Computed values

Crystal & Space group & System & Method & Remark & Result \\
\hline
(SeOF3)(AsF6) & Pnma & - & r2SCAN+rVV10 & - & volume 13.3 Å³ per atom \\
HgAu2SiS4 & I-42m & - & HSE06 & - & computed least direct gap 0.69 eV; computed band gap with spin-orbit coupling 0.56 eV \\
Ta3Al2Si4 & Fddd & (031) surface & r2SCAN & - & work function 4.32 eV \\
Mg$_8$N$_6$Zn & P6$_3$/mcm, no. 193 & - & r2SCAN & - & formation energy -0.79 eV per atom \\
BaGa2SiSe6 & P1 & - & the Wannier-Mott model (on r2SCAN's masses and permittivity) & by the Wannier-Mott model & computed binding energy of the exciton that the optical gap counts 0.19 eV \\
Ni$_5$Sc & P6/mmm, no. 191 & (10$\bar{1}$0) surface plane & r2SCAN & - & surface energy 2.16 J/m² \\
N$_4$ScTi$_3$ & R$\bar{3}$m, no. 166 & - & anisotropic Eliashberg theory in r2SCAN & - & superconducting temperature by anisotropic Eliashberg theory in r2SCAN 6.1 K \\
Cu$_3$Mn$_4$O$_{12}$Sr & Im$\bar{3}$, no. 204 & - & r2SCAN+U & - & volume 9.5 Å³ per atom \\